Simulation summary

NH3 adsorbed on amorphous SiO2 with 4.1 OH per nm², coverage 0.69 per nm², intact by r²SCAN+rVV10 (remark: one small patch, and a learned potential made the glass; the surface is metastable, as it has a lower form) -> slab deformation energy 0.19 eV, adsorbate preparation energy 0.00 eV, interaction energy between the deformed adsorbate and the deformed surface -1.09 eV, E_ads,nl (nonlocal dispersion part of the adsorption energy) -0.11 eV, ΔZPVE upon adsorption 0.11 eV, highest harmonic vibrational frequency of the adsorbate 3578 cm-1
2,2,6,6-tetramethyl-3,5-heptanedione (enol) adsorbed on Ru(0001), with a full layer of H in fcc hollows, molecular adsorbate, areal density 0.63 nm⁻² by r²SCAN+rVV10 -> slab deformation energy 0.00 eV, adsorbate preparation energy 0.08 eV, interaction energy between the deformed adsorbate and the deformed surface -0.87 eV, E_ads,nl (nonlocal dispersion part of the adsorption energy) -0.71 eV
SiH₂Cl₂ on hydroxylated wz-ZnO(10-10) (3.0 terminal OH, 3.0 bridging OH, 3.0 H₂O per nm²), molecular adsorbate, areal density 0.75 nm⁻² by r²SCAN+rVV10 (remark: at best metastable, as a reacted form is lower in r2SCAN+rVV10) -> slab deformation energy 1.50 eV, adsorbate preparation energy 2.61 eV, interaction energy between the deformed adsorbate and the deformed surface -5.21 eV, E_ads,nl (nonlocal dispersion part of the adsorption energy) -0.37 eV, ΔZPVE upon adsorption 0.04 eV, highest harmonic vibrational frequency of the adsorbate 2304 cm-1
ZnMe2 adsorbed on fluorinated monoclinic HfO2(-111), with 18.3 F per nm², coverage 0.76 per nm², intact by r²SCAN+rVV10 (remark: the surface is metastable, as it has a lower form) -> slab deformation energy 0.01 eV, adsorbate preparation energy 0.01 eV, interaction energy between the deformed adsorbate and the deformed surface -0.48 eV, E_ads,nl (nonlocal dispersion part of the adsorption energy) -0.29 eV
Ga(acac)3 adsorbed on hydroxylated α-Al2O3(0001), with 15.3 bridging OH per nm², coverage 0.73 per nm², intact by r²SCAN+rVV10 -> slab deformation energy 0.10 eV, adsorbate preparation energy 0.42 eV, interaction energy between the deformed adsorbate and the deformed surface -1.56 eV, E_ads,nl (nonlocal dispersion part of the adsorption energy) -0.88 eV
InCl₃/Si(100)-p(2×2), clean surface with buckled dimers, molecular adsorbate, areal density 0.85 nm⁻² by r²SCAN+rVV10 (remark: partly dissociated, with a bond stretched by over 18%; at best metastable, as a reacted form is lower in r2SCAN+rVV10) -> slab deformation energy 1.06 eV, adsorbate preparation energy 2.90 eV, interaction energy between the deformed adsorbate and the deformed surface -7.53 eV, E_ads,nl (nonlocal dispersion part of the adsorption energy) -0.35 eV, ΔZPVE upon adsorption 0.02 eV, highest harmonic vibrational frequency of the adsorbate 457 cm-1
SiH₂Cl₂/O-terminated TiN(111), the O filling every site of the would-be next N layer, molecular adsorbate, areal density 1.08 nm⁻² by r²SCAN+rVV10 (remark: an idealized termination) -> slab deformation energy 0.00 eV, adsorbate preparation energy 0.00 eV, interaction energy between the deformed adsorbate and the deformed surface -0.36 eV, E_ads,nl (nonlocal dispersion part of the adsorption energy) -0.27 eV, ΔZPVE upon adsorption 0.01 eV, highest harmonic vibrational frequency of the adsorbate 2279 cm-1
tricarbonyl(1,3-cyclohexadiene)ruthenium adsorbed on 4H-SiC(0001), with one OH on each top Si atom, molecular adsorbate, areal density 1.02 nm⁻² by r²SCAN+rVV10 (remark: an idealized termination) -> slab deformation energy 0.03 eV, adsorbate preparation energy 0.01 eV, interaction energy between the deformed adsorbate and the deformed surface -0.63 eV, E_ads,nl (nonlocal dispersion part of the adsorption energy) -0.43 eV
NH3 adsorbed on bare anatase TiO2(001), coverage 0.78 per nm², intact by r²SCAN+rVV10 (remark: the real surface's reconstruction is left out; a bond of the surface opens) -> slab deformation energy 0.58 eV, adsorbate preparation energy 0.06 eV, interaction energy between the deformed adsorbate and the deformed surface -2.39 eV, E_ads,nl (nonlocal dispersion part of the adsorption energy) -0.08 eV, ΔZPVE upon adsorption 0.10 eV, highest harmonic vibrational frequency of the adsorbate 3565 cm-1
MgCp2 adsorbed on fluorinated monoclinic ZrO2(-111), with 18.0 F per nm², coverage 0.75 per nm², intact by r²SCAN+rVV10 (remark: partly dissociated, with a bond stretched by over 18%; the surface is metastable, as it has a lower form; a bond of the surface opens) -> slab deformation energy 2.47 eV, adsorbate preparation energy 2.33 eV, interaction energy between the deformed adsorbate and the deformed surface -5.77 eV, E_ads,nl (nonlocal dispersion part of the adsorption energy) -0.67 eV
CF₂/Ge(100)-p(2×2), clean surface with buckled dimers, molecular adsorbate, areal density 0.78 nm⁻² by r²SCAN+rVV10 -> slab deformation energy 0.57 eV, adsorbate preparation energy 0.13 eV, interaction energy between the deformed adsorbate and the deformed surface -2.58 eV, E_ads,nl (nonlocal dispersion part of the adsorption energy) -0.16 eV, ΔZPVE upon adsorption 0.07 eV, highest harmonic vibrational frequency of the adsorbate 1084 cm-1
COF₂ on clean Cu(111), molecular adsorbate, areal density 1.14 nm⁻² by r²SCAN+rVV10 -> slab deformation energy 0.00 eV, adsorbate preparation energy 0.00 eV, interaction energy between the deformed adsorbate and the deformed surface -0.26 eV, E_ads,nl (nonlocal dispersion part of the adsorption energy) -0.17 eV, ΔZPVE upon adsorption 0.00 eV, highest harmonic vibrational frequency of the adsorbate 1913 cm-1